{"formula": "zero-bias junction of w-Al0.67Sc0.33N(0001) with Ti-terminated TiN(111) on both sides", "case": "8 cation planes thick, ordered alloy with zigzag chains of the rarer cation, rock-salt TiN strained to fit the film, abrupt single-domain model, with Ru in place of the metal of the electrode's first plane at its top interface, at the top electrode", "xc": "PBEsol on r2SCAN+rVV10 geometries", "remark": "the same calculation in r2SCAN+rVV10 missed its lab check; the electrode is strained by up to 5.6%; an electrode reconstructed; includes any change in the interface's bonding", "ΔΦB for electrons (P away from electrode − P toward electrode) [eV]": -0.08}